DFT results

formula & space group & case & functional & remark & result \\
\hline
InAuNiSn & C2/m & (010) surface, 6.2 Å film & vdW-DF-cx & - & density of states within about 0.2 eV of the Fermi level 0.541 states/eV per atom \\
rhombohedral La$_2$RuSi(11$\bar{2}$0) & R3m & slab thickness = 10.4 Å & LDA & - & density of states within about 0.2 eV of the Fermi level 1.036 states/eV per atom \\
hexagonal SrCuBi & P$\bar{6}$m2 & - & OFR2 & - & density of states within about 0.2 eV of the Fermi level 0.251 states/eV per atom; mean Fermi velocity 3.706 10⁵ m/s \\
orthorhombic MnFe$_2$Co$_8$Ni(010) & Cmm2 & slab thickness = 5.2 Å & r2SCAN & - & density of states within about 0.2 eV of the Fermi level 0.768 states/eV per atom; spin polarisation near the Fermi level -66.70 %; largest spin moment on one atom 3.373 μB \\
Hf2S3 & R-3 & (11-20) surface, 12.1 Å film & PBEsol & - & density of states within about 0.2 eV of the Fermi level 0.345 states/eV per atom \\
orthorhombic AgCu(001) & Cmmm & slab thickness = 6.9 Å & r2SCAN & doubtful: the k-mesh, or the interpolation on it, may be too coarse & density of states within about 0.2 eV of the Fermi level 0.225 states/eV per atom \\
monoclinic Mg$_2$Pd$_4$Sn$_3$ & C2/m & - & SCAN+rVV10 & - & density of states within about 0.2 eV of the Fermi level 0.344 states/eV per atom \\
Pt5Al & C2/m & (100) surface, 22.9 Å film & PBEsol & - & density of states within about 0.2 eV of the Fermi level 0.818 states/eV per atom \\
Rh5Si3 & Pbam & (010) surface, 5.1 Å film & r2SCAN & - & density of states within about 0.2 eV of the Fermi level 0.633 states/eV per atom \\
rhombohedral AlBiS$_2$ & R$\bar{3}$m & - & rev-vdW-DF2 & - & density of states within about 0.2 eV of the Fermi level 0.114 states/eV per atom \\
tetragonal CrNi$_2$(001) & I4/mmm & slab thickness = 10.7 Å & MVS & - & density of states within about 0.2 eV of the Fermi level 1.241 states/eV per atom \\
tetragonal Mg$_3$AuAg$_2$ & P4/mmm & - & HSE06 & - & density of states within about 0.2 eV of the Fermi level 0.238 states/eV per atom \\
SrNi2Si & Pmmn & - & HSE12s & - & density of states within about 0.2 eV of the Fermi level 0.268 states/eV per atom \\
hexagonal Zr$_3$PtPd$_2$Al$_3$(10$\bar{1}$0) & P$\bar{6}$2m & slab thickness = 6.0 Å & r2SCAN & - & density of states within about 0.2 eV of the Fermi level 0.662 states/eV per atom \\
trigonal Ti$_3$VAl$_2$N$_2$ & P3m1 & - & PBEsol & - & density of states within about 0.2 eV of the Fermi level 0.538 states/eV per atom; shear modulus (Hill average) 128.7 GPa; Young's modulus (Hill average) 308.5 GPa; elastic constant C11 333.2 GPa; elastic constant C12 75.74 GPa; elastic constant C13 98.76 GPa \\
tetragonal Au$_4$Cu(110) & I4/mmm & slab thickness = 8.1 Å & HSE06 & - & density of states within about 0.2 eV of the Fermi level 0.261 states/eV per atom \\
BaIr2In5 & Immm & (100) surface, 6.5 Å film & HSE06 & - & density of states within about 0.2 eV of the Fermi level 0.408 states/eV per atom \\
orthorhombic Cu$_3$AsTe$_4$(110) & Pmn2$_1$ & slab thickness = 10.9 Å & r2SCAN & - & density of states within about 0.2 eV of the Fermi level 0.556 states/eV per atom \\
Ta2RuN3 & P-62m & - & WC & - & density of states within about 0.2 eV of the Fermi level 0.495 states/eV per atom \\
trigonal CuGaTe$_2$ & P3m1 & - & OFR2 & - & density of states within about 0.2 eV of the Fermi level 0.229 states/eV per atom; mean Fermi velocity 3.036 10⁵ m/s \\
Pt4NiGa & Cmmm & (100) surface, 7.8 Å film & BLYP & - & density of states within about 0.2 eV of the Fermi level 0.943 states/eV per atom; spin polarisation near the Fermi level -24.05 %; largest spin moment on one atom 0.634 μB \\
AuSnSb2 & Cmmm & (100) surface, 8.8 Å film & PBEsol & doubtful & density of states within about 0.2 eV of the Fermi level 0.765 states/eV per atom \\
tetragonal AgZn$_4$(001) & I4/mmm & slab thickness = 9.6 Å & HSE12 & doubtful & density of states within about 0.2 eV of the Fermi level 0.305 states/eV per atom \\
TiTa2Mo6 & P-31m & - & HSE12s & - & density of states within about 0.2 eV of the Fermi level 0.554 states/eV per atom \\